DFT results

Task: estimate the r2SCAN meta-GGA result for Ni3Ho2B6 [Cmmm].
Answer: net moment without 4f moments 0.54 μB per formula unit, magnetisation without 4f moments 0.055 T and spin polarisation at Fermi level percent without 4f moments 17